| compound | space group | method | remark | formation energy referenced to the C2/m phases of AgAlSe2O8 and AgAlS2O8 [meV/atom] |
|---|---|---|---|---|
| AgAlSeSO8 | No. 8 | PBEsol | doubtful: the cell and its end members may not have kept one structure | 7.459 |